With r2SCAN+rVV10, we obtain for the band of the O-H stretch of hydrogen-bonded OH bonded to Si (one mode per cell) at the reacting site before the step O-H* + O-Ru(EtCp)* → (O)2Ru* + EtCpH (earlier: Ru(EtCp)(dmpd) binds at O-H and loses dmpd as Hdmpd; dmpd = 2,4-dimethylpentadienyl) on a-SiO₂ (4.1 OH/nm²) (lateral cell size 1.5 nm²) (remark: one small patch, and a learned potential made the glass) a mean length of the bonds involved in the stretch of 1.014 Å, a bond-parallel Cartesian force constant k_∥ between the two bonded atoms of 27.9 eV/Å² and a H-bond length d(H···O) of 1.50 Å.